Computed values

compound	symmetry	case	functional	result
yttrium orthoaluminate	#167	+1.2% biaxial strain in the (0001) plane	DFT (PBEsol)	lowest optical phonon frequency at Γ (imaginary shown as negative) 46.01 cm⁻¹
Y4Te3SeS3	#5	-	r2SCAN meta-GGA	lowest optical phonon frequency at Γ (imaginary shown as negative) 13.93 cm⁻¹; average high-frequency dielectric constant 7.460; n_∞ (orientational average) 2.731